Simulation summary

- TiZrN2 [R-3m]: r2SCAN (remark: doubtful: it includes the strain energy of another functional's geometry) formation energy -1.93 eV/atom